According to r2SCAN+SOC, Zr₃In₂Zn in P4/mmm has a density of states within about 0.2 eV of the Fermi level of 0.637 states/eV per atom.
At the HSE06 level, MoTa₂NbC₄ in Pmmm shows a density of states within about 0.2 eV of the Fermi level of 0.335 states/eV per atom.